First-principles data

Calculations on a C atom (in a molecule with no bond to the surface; bonded to H and 2 C; one of 4 alike) of intact adsorbed benzotriazole on amorphous SiO₂ surface at a coverage of 4.1 OH per nm² (θ = 0.69 nm⁻²) with r²SCAN ΔSCF on r²SCAN+rVV10 geometries (remark: not checked against measurements; one small patch, and a learned potential made the glass; the surface is metastable, as it has a lower form) yield a core-level C 1s binding-energy shift (relative to C bonded to H and 2 C in gaseous benzotriazole, a mean over 4 such atoms) of -0.56 eV, an initial-state part of the C 1s shift (relative to C bonded to H and 2 C in gaseous benzotriazole, a mean over 4 such atoms) of 0.24 eV and a final-state (screening) part of the C 1s shift (relative to C bonded to H and 2 C in gaseous benzotriazole, a mean over 4 such atoms) of -0.80 eV.